DFT results

Formula; Symmetry; Case; Method; Result
RuNi2Cu2Al5; -; (110) film, about 8 Å thick (on the ordered crystal's own axes); HSE06; density of states within about 0.2 eV of the Fermi level 0.283 states/eV per atom
La2Ir; P-3m1; (10-10) surface, 7.3 Å film; HSE06; calculated band gap 0.0 eV
rhombohedral Sc₄AgCu₂Ga; R3̄m; (101̄0) face, 5.4 Å film; vdW-DF2; calculated band gap 0.0 eV
SnGe4S4Te; R3m; (11-20) surface, 3.9 Å film; HSE06; calculated band gap 1.7 eV